Computed values

Crystal & Method & Interlayer binding energy [meV Å⁻²] & d$_{int}$ [Å] & Interface dipole [eV] \\
\hline
1L-WSeTe/1L-CdI$_{2}$ & r²SCAN+rVV10 & 12.7 & 3.90 & 0.0276 \\
1L-PtSTe/1L-WSeTe & r²SCAN+rVV10 & 15.9 & 3.95 & 0.0953 \\